Computed values

According to r²SCAN, the (001) face of VCoP [Pnma, No. 62] (top layer V, then P) has a work function of 4.09 eV.
According to r²SCAN, the (111) surface of LaRhSi [P213] (ending in Rh over 3 Si) has a work function of 4.04 eV.
At the r²SCAN level, the (011) surface of TiRuGe [Ima2] (ending in 2 Ru over 2 Ge and Ti) shows a work function of 4.27 eV.
At the r²SCAN level, the (10-10) surface of α-Ti [P63/mmc] (ending in Ti over Ti) shows a work function of 3.87 eV. As measured, Ti (P63/mmc) has a work function of 4.1 eV (polycrystal, preferred literature value).
At the r²SCAN+rVV10 level, the (133̄) face of V₃(P₂S₆)₂ [C2, No. 5] (top layer 2 P, then V₃S₁₀) shows a work function of 5.96 eV.
According to r²SCAN, the (110) face of YbNi₄Cd [F4̄3m, No. 216] (top layer 2 Ni, then YbNi₂Cd) has a work function of 4.04 eV.
According to r²SCAN+rVV10, the (01-12) surface of CdSnAsP [R3m] (ending in Cd over Sn) has a work function of 4.85 eV.
At the r²SCAN level, the (101) surface of CuIr2O6 [P42/mnm] (ending in O over O and Ir) shows a work function of 7.04 eV.
According to r²SCAN, the (001) surface of Pd3Pt2Ag [P4/mmm] (ending in Ag over Pd) has a work function of 4.34 eV.
According to r²SCAN, the (001) face of La₃Mn₄Sn₄ [Immm, No. 71] (top layer half a layer of La, then 2 Mn) has a work function of 2.73 eV.
At the r²SCAN level, the (101) face of LaMg₄Pd [Pmma, No. 51] (top layer La, then Mg) shows a work function of 2.92 eV.
According to r²SCAN, the (100) face of Bi₅Fe₂O₁₂ [C2/m, No. 12] (top layer Bi, then Bi and 2 O) has a work function of 4.36 eV.
At the r²SCAN level, the (001) surface of CoMn4O8 [C2/m] (ending in 4 O over CoMn3) shows a work function of 6.88 eV.
At the r²SCAN level, the (103) face of Ca₄In₂N [I4₁/amd, No. 141] (top layer Ca₂In, then Ca₂InN) shows a work function of 2.95 eV.
According to r²SCAN, the (10-11) surface of Zr3CN2 [P-3m1] (ending in half a plane of N over Zr and C) has a work function of 3.18 eV.
According to r²SCAN, the (101) surface of CaYRh2Zn [Imm2] (ending in Y over 2 Rh) has a work function of 2.63 eV.